{"compound": "clean Si(100)-p(2×2) surface with asymmetric dimers", "system": "surface Si atom (bonded to 3 Si, and to I of the adsorbate; 0.4 Å below the adsorbate-free surface's top heavy atom; one of 2 alike) beside intact adsorbed HfI4, surface coverage 0.85 nm⁻²", "method": "r2SCAN ΔSCF on r2SCAN+rVV10 geometries", "remark": "its lab check passed, but had no case like this", "Si 2p3/2 XPS peak position on a binding-energy scale zeroed at the adsorbate-free surface's vacuum level and calibrated with one measured line [eV]": 105.01, "ΔBE(Si 2p3/2) vs. the substrate peak [eV]": 0.77, "initial-state contribution to the substrate-referenced silicon 2p3/2 binding-energy shift [eV]": 0.78, "screening component of the substrate-referenced silicon 2p3/2 binding-energy shift [eV]": -0.01}
{"compound": "bare CoSi2(111), ending in a Si-Co-Si trilayer", "system": "surface Si atom (bonded to 3 Co and 2 Si, and to Cl of the adsorbate; level with the adsorbate-free surface's top heavy atom) beside reacted Cl2 (split into 2 × Cl (on Co and Si)), coverage 0.91 per nm²", "method": "PBEsol ΔSCF on r2SCAN+rVV10 geometries", "remark": "its lab check passed, but had no case like this; other products may be lower", "Fermi-referenced Si 2p3/2 XPS binding energy calibrated to a single measured peak [eV]": 99.62, "ΔBE(Si 2p3/2) vs. the substrate peak [eV]": 0.05}
{"compound": "dried a-SiO2 slab with a free OH coverage of 1.4 nm⁻² and strained Si exposed at the surface", "system": "Si atom (in HI2Si; bonded to H and 2 I, and to O of the surface) of reacted SiH2I2 (split into HI2Si (on O) and H (on Si)), surface coverage 0.69 nm⁻²", "method": "r2SCAN ΔSCF on r2SCAN+rVV10 geometries", "remark": "its lab check passed, but had no case like this; one small patch, and a learned potential made the glass; the surface is metastable, as it has a lower form; other products may be lower", "Si 2p3/2 XPS peak position on a binding-energy scale zeroed at the adsorbate-free surface's vacuum level and calibrated with one measured line [eV]": 107.92, "ΔBE(Si 2p3/2) vs. the substrate peak [eV]": -0.89, "initial-state contribution to the substrate-referenced silicon 2p3/2 binding-energy shift [eV]": -0.13, "screening component of the substrate-referenced silicon 2p3/2 binding-energy shift [eV]": -0.76}
{"compound": "amorphous Si3N4 bearing 4.3 NH2 groups and 4.3 NH groups per square nanometer", "system": "surface Si atom (bonded to 3 N, and to N of the adsorbate; 1.3 Å below the adsorbate-free surface's top heavy atom) beside intact adsorbed ZrCp(NMe2)3, surface coverage 0.86 nm⁻²", "method": "r2SCAN ΔSCF on r2SCAN+rVV10 geometries", "remark": "its lab check passed, but had no case like this; one small patch, and a learned potential made the glass; the surface is metastable, as it has a lower form; partly dissociated, with a bond stretched by over 18%; a bond of the surface opens", "Si 2p3/2 XPS peak position on a binding-energy scale zeroed at the adsorbate-free surface's vacuum level and calibrated with one measured line [eV]": 106.02, "ΔBE(Si 2p3/2) vs. the substrate peak [eV]": 0.79, "initial-state contribution to the substrate-referenced silicon 2p3/2 binding-energy shift [eV]": 0.74, "screening component of the substrate-referenced silicon 2p3/2 binding-energy shift [eV]": 0.05}
{"compound": "amorphous Al2O3 with 7.2 OH per nm²", "system": "Si atom (bonded to 2 H and 2 Cl, and to O of the surface) of intact adsorbed SiH2Cl2, coverage 0.90 per nm²", "method": "r2SCAN ΔSCF on r2SCAN+rVV10 geometries", "remark": "its lab check passed, but had no case like this; one small patch, and a learned potential made the glass; the surface is metastable, as it has a lower form; a bond of the surface opens", "Si 2p3/2 XPS peak position on a binding-energy scale zeroed at the adsorbate-free surface's vacuum level and calibrated with one measured line [eV]": 107.38}
{"compound": "hydroxylated monoclinic HfO2(-111), with 2.3 terminal OH and 2.3 bridging OH per nm²", "system": "Si atom (bonded to 2 N and 2 C) of intact adsorbed SiMe2(NMe2)2, coverage 0.76 per nm²", "method": "r2SCAN ΔSCF on r2SCAN+rVV10 geometries", "remark": "its lab check passed, but had no case like this", "Si 2p3/2 XPS peak position on a binding-energy scale zeroed at the adsorbate-free surface's vacuum level and calibrated with one measured line [eV]": 106.26}
{"compound": "clean NiSi(010) (Pnma setting, b the shortest axis)", "system": "surface Si atom (bonded to 4 Ni and Si, and to Se of the adsorbate; 0.1 Å above the adsorbate-free surface's top heavy atom) beside reacted H2Se (split into Se (on Ni and Si) and 2 × H (on Si)), surface coverage 0.89 nm⁻²", "method": "PBEsol ΔSCF on r2SCAN+rVV10 geometries", "remark": "its lab check passed, but had no case like this; the thin slab distorts; the surface is metastable, as it has a lower form; other products may be lower", "Fermi-referenced Si 2p3/2 XPS binding energy calibrated to a single measured peak [eV]": 99.77, "ΔBE(Si 2p3/2) vs. the substrate peak [eV]": 0.00}
{"compound": "bare Cu(111)", "system": "Si atom (in Cl2HSi; bonded to H and 2 Cl, and to 3 Cu of the surface) of reacted SiHCl3 (split into Cl2HSi (on Cu) and Cl (on Cu)), coverage 1.14 per nm²", "method": "PBEsol ΔSCF on r2SCAN+rVV10 geometries", "remark": "its lab check passed, but had no case like this; other products may be lower", "Fermi-referenced Si 2p3/2 XPS binding energy calibrated to a single measured peak [eV]": 100.83}